[HSE06] monoclinic Sr2MgZnBi4 in No. 5, neutral antisite zinc on the magnesium sublattice (Zn_Mg), 32-atom cell, from the pure elements (remark: doubtful: it includes the strain energy of another functional's geometry): defect formation energy = 0.77 eV